Computed values

Ba<sub>2</sub>Ni<sub>3</sub>PdP<sub>8</sub> in #115
functional: HISS+SOC
volume: 17.7 Å³/atom

TaNbMoWSe8 in Pm
functional: rev-vdW-DF2
volume: 21.1 Å³/atom

YbPt<sub>5</sub> in #191
functional: SevenNet-0 (machine-learned potential)
volume: 18.4 Å³/atom

Fe2PtNi9 in Cmmm
functional: SevenNet-l3i5 (machine-learned potential)
volume: 11.3 Å³/atom

Cu<sub>2</sub>Si in #129
functional: DFT (PBEsol)
volume: 12.6 Å³/atom

ScRhTe in #216
functional: DFT (PBEsol)
volume: 20.3 Å³/atom

La4BiSbAsTe in P-1
functional: r2SCAN meta-GGA
volume: 33.9 Å³/atom

K<sub>2</sub>NbCl<sub>6</sub> (potassium hexachloroniobate(IV)) in #164
functional: MACE-MPA-0 (machine-learned potential)
volume: 29.8 Å³/atom

CaZnGe in #194
functional: r2SCAN+rVV10
volume: 21.3 Å³/atom

PtPd2Au in C2/m
functional: EAM (force field)
volume: 15.3 Å³/atom

ZrFe<sub>4</sub>Si<sub>2</sub> in #136
functional: PET-OMat-S (machine-learned potential)
volume: 12.6 Å³/atom

AgGaTeSe in #24
functional: DFT-LDA
volume: 26.1 Å³/atom